First-principles data

Compound	Space group	Functional	Remark	Energy of mixing from Na2InSbI6 and Na2InSbBr6 in the R3 structure [meV/atom]
Na2InSbIBr5	P1	HSE06	doubtful: it includes the strain energy of another functional's geometry	5.742